DFT results

Crystal & System & Theory & Remark & C_Q(¹⁷O) [MHz] \\
\hline
amorphous phase of In-Ga-Zn-O with 1:4:1 cation stoichiometry & O atom (bonded to 1 In, 1 Ga and 1 Zn; 2.70 Å from the defect) at interstitial H (charge -1; as H on metal; nearest metals Zn at 1.8 Å, In at 1.9 Å, Ga at 2.9 Å, Zn at 2.9 Å and In at 3.1 Å) & HSE06 on r2SCAN geometries & such values missed their lab check; a learned potential made the glass; usually not the lowest form at this charge & 4.75 \\
amorphous indium zinc oxide with an atomic In:Zn ratio of 1:2 & O atom (bonded to 4 Zn at 1.92 to 2.04 Å), defect-free, quenched sample 7 & HSE06 on r2SCAN geometries & such values missed their lab check; a learned potential made the glass & -1.16 \\